First-principles data

## ordered Mg0.5Zn0.5O in #26, nitrogen at the oxygen position, ordered alloy structure, 2a position with a local environment of 2 Mg and 2 Zn, site–neighbour distances averaging 1.98 Å
HSE06 results
remark: the host's gap may be too narrow; not checked against measurements
transition level above valence band (+3/0): 0.95 eV
transition level below conduction band (+3/0): 2.91 eV
transition level above valence band (0/-1): 2.35 eV
transition level below conduction band (0/-1): 1.51 eV

## zinc-blende GaAs in F-43m, Cu on Ga's site next to Si on As's site, in its lowest form at each charge
HSE06 results
remark: the pair may not be bound
transition level above valence band (-1/-2): 0.74 eV
pressure coefficient of the transition level's height above the valence band (-1/-2): 13 meV/GPa
pressure coefficient of the transition level's depth below the conduction band (-1/-2): 104 meV/GPa

## Al4Sb3As in P-43m, Ni on Al's site, an ordered alloy
DD-RSH-CAM results
remark: spin-orbit coupling matters here, and is left out; less sure for a partly filled d or f shell; this method missed its lab check
transition level above valence band (0/-1): 0.06 eV
transition level below conduction band (0/-1): 1.41 eV

## zinc-blende indium monophosphide, antimony at the indium position, N↑ − N↓ equivalent to 1 μB at q = +1 and 0 μB at q = 0
r²SCAN results
remark: this method missed its lab check
transition level above valence band (+1/0): 0.89 eV
transition level below conduction band (+1/0): 0.14 eV

## rhodium interstitial in amorphous Si4O5N2, energetically preferred site of each cell, arithmetic mean over cells
r²SCAN results
remark: not checked against measurements; a learned potential made the glass; inside a band
transition level above valence band (+3/+2): -1.23 eV

## interstitial Ir atom in a-SiO2 with an OH:Si ratio of 1:6, energetically preferred site of each cell, arithmetic mean over cells
DD-PBE0 on r2SCAN geometries results
remark: not checked against measurements; the glass is a bond-switching model
transition level above valence band (+3/+2): 1.80 eV
transition level above valence band (0/-1): 6.79 eV

## monoclinic hafnium(IV) oxide, titanium at the hafnium position adjacent to nitrogen in an interstitial position, total magnetic moment 0 μB for q = +3 and 1 μB for q = +2, metastable configuration at q = +2
HSE06 results
remark: it has rearranged away from the named sites
transition level above valence band (+3/+2): 3.20 eV
transition level below conduction band (+3/+2): 2.52 eV

## beta-trisilicon tetranitride, germanium at the silicon position adjacent to germanium at the silicon position, total magnetic moment 1 μB for q = -1 and 0 μB for q = -2, metastable configuration at q = -2
HSE06 results
remark: one charge is never the lowest (negative U)
transition level above valence band (-1/-2): 5.09 eV
transition level below conduction band (-1/-2): 0.67 eV

## A-type lanthanum sesquioxide, fluorine at the oxygen position adjacent to hafnium at the lanthanum position, energetically preferred configuration in each charge state
r²SCAN results
remark: not checked against measurements
transition level above valence band (+2/+1): 3.89 eV
pressure coefficient of the transition level's height above the valence band (+2/+1): 20 meV/GPa
pressure coefficient of the transition level's depth below the conduction band (+2/+1): -18 meV/GPa

## germanium-I, bismuth substitutional adjacent to a sulfur substitutional, N↑ − N↓ equivalent to 1 μB at q = 0 and 0 μB at q = -1
DD-r2SCAN results
remark: it has rearranged away from the named sites; one charge is never the lowest (negative U)
transition level above valence band (0/-1): 0.65 eV
transition level below conduction band (0/-1): 0.06 eV

## α-quartz silicon(IV) oxide in #154, carbon at the oxygen position adjacent to copper in an interstitial position, total magnetic moment 0 μB for q = +3 and 1 μB for q = +2, metastable configuration at q = +2
r²SCAN results
remark: the same atoms are lower as another defect; the pair isn't bound at some charges; an unsure charge correction; this method missed its lab check
transition level above valence band (+3/+2): 0.43 eV
transition level below conduction band (+3/+2): 6.18 eV

## BN in F-43m, Br on N's site
HSE06 results
remark: a charge may not be stable; the host's gap may be too narrow
transition level above valence band (0/-1): 5.66 eV
transition level below conduction band (0/-1): 0.13 eV
transition level above valence band (-1/-2): 5.73 eV
transition level below conduction band (-1/-2): 0.06 eV

## zircon (ZrSiO4), silver in an interstitial position
HSE06 results
remark: a lower state may be missing; the carriers may be the host's own; less sure for a partly filled d or f shell; the host's gap may be too narrow; this method missed its lab check
transition level above valence band (+2/+1): 1.27 eV
transition level below conduction band (+2/+1): 5.19 eV
transition level above valence band (+1/-1): 5.32 eV
transition level below conduction band (+1/-1): 1.14 eV

## wurtzite BeO in P63mc, vacancy of O, net spin 0 μB at charge +2 and 1 μB at charge +1
HISS results
remark: this method missed its lab check
transition level above valence band (+2/+1): 4.74 eV
transition level below conduction band (+2/+1): 6.10 eV

## wurtzite cadmium(II) selenide in #186, rhenium at the cadmium position
HSE06 results
remark: spin-orbit coupling matters here, and is left out; less sure for a partly filled d or f shell; a charge may not be stable
transition level above valence band (+3/+2): 0.19 eV
transition level below conduction band (+3/+2): 1.40 eV

## 4H-SiC in P63mc, P on C's site next to interstitial H, on the quasi-cubic site of C, net spin 1 μB at charge +1 and 0 μB at charge 0, in a metastable form at charge +1
r²SCAN results
remark: one charge is never the lowest (negative U); this method missed its lab check
transition level above valence band (+1/0): 0.09 eV
transition level below conduction band (+1/0): 2.52 eV

## normal spinel magnesium aluminium oxide, gadolinium at the aluminum position
DD-RSH-CAM results
remark: a charge may not be stable; the host's gap may be too wide; 4f levels left out
transition level above valence band (-1/-2): 9.04 eV
transition level below conduction band (-1/-2): 0.19 eV

## cobalt interstitial in amorphous Si4O5N2, energetically preferred site of each cell, arithmetic mean over cells
r2SCAN+rVV10 on r2SCAN geometries results
remark: not checked against measurements; a learned potential made the glass; charge or spin leaves the guest in some cells
transition level above valence band (+1/0): 2.20 eV
transition level above valence band (0/-1): 3.29 eV

## rhombohedral lanthanum aluminium oxide, calcium at the lanthanum position adjacent to calcium at the lanthanum position, energetically preferred configuration in each charge state
HSEsol results
remark: one charge would lose its carrier to a band; not checked against measurements
transition level above valence band (+1/0): -0.34 eV

## single Ga impurity atom in low-density glassy SiO2, energetically preferred site of each cell, arithmetic mean over cells
DD-PBE0 on r2SCAN geometries results
remark: not checked against measurements; the glass is a bond-switching model
transition level above valence band (+2/+1): 2.51 eV
transition level above valence band (+1/0): 7.75 eV

## cubic strontium titanium trioxide, manganese in an interstitial position
r2SCAN with HSE06 band edges results
remark: not converged with the cell's size; a lower state may be missing; a charge may not be stable; less sure for a partly filled d or f shell; an unsure finite-size correction; the carriers may be the host's own; the host's gap is unsure
transition level above valence band (+7/+5): 0.04 eV
transition level below conduction band (+7/+5): 3.29 eV

## wurtzite AlN in P63mc, Mg on Al's site next to a vacancy of Al, net spin 2 μB at charge -2 and 1 μB at charge -3
HISS results
remark: the pair isn't bound at some charges; this method missed its lab check
transition level above valence band (-2/-3): 3.40 eV
transition level below conduction band (-2/-3): 3.22 eV

## ferroelectric lithium metatantalate, scandium at the tantalum position
r2SCAN with HSE06 band edges + a polaron self-interaction correction results
remark: less sure for a partly filled d or f shell; the host's gap is unsure
transition level above valence band (-1/-2): 1.35 eV
transition level below conduction band (-1/-2): 4.09 eV

## luzonite Ga3AlAs4 in P-43m, Ni on Ga's site, an ordered alloy
r2SCAN with HSE06 band edges results
remark: less sure for a partly filled d or f shell; a charge may not be stable; this method missed its lab check
transition level above valence band (-1/-2): 1.42 eV
transition level below conduction band (-1/-2): 0.26 eV